At the PBE+D3(BJ) level, an ultrathin sheet of C shows an E_vac − E_F of 4.51 eV.

According to GGA-PBEsol, a sheet of CuSn3O4 (+1.5% uniaxial strain in its plane, at right angles to a shortest lattice vector) (remark: doubtful) has an E_vac − E_F of 4.88 eV.

According to LDA, an ultrathin sheet of ordered Zr0.5Ti0.5Se2 (isotropic in-plane strain of +0.5%) has an E_vac − E_F of 5.55 eV.

At the GGA-PBE level, a sheet of HfVS4 (+1% biaxial strain in its plane) shows an E_vac − E_F of 5.93 eV.

At the GGA-PBEsol level, a sheet of GeSc2Te4 (remark: doubtful) shows an E_vac − E_F of 5.06 eV.

At the RPBE level, a sheet of TiSTe (-1% biaxial strain in its plane) (remark: doubtful) shows an E_vac − E_F of 5.04 eV.

According to GGA-PBEsol, an ultrathin sheet of TiSnSSe3 has an E_vac − E_F of 5.79 eV.

At the revPBE level, an ultrathin sheet of HfSnTe4 shows an E_vac − E_F of 4.89 eV.

According to r²SCAN, an ultrathin sheet of NbSnTe4 has an E_vac − E_F of 5.02 eV.

According to HSEsol, an ultrathin sheet of ordered PdSe0.5Te0.5 (constrained to the Mn2SeTe lattice) (remark: doubtful: this k-mesh is coarse for a metal) has an E_vac − E_F of 5.15 eV.

At the HSE level, an ultrathin sheet of KGaSSe (remark: doubtful: this k-mesh is coarse for a metal) shows an E_vac − E_F of 6.03 eV.

At the LDA level, an ultrathin sheet of FeBi2Se4 shows an E_vac − E_F of 5.12 eV.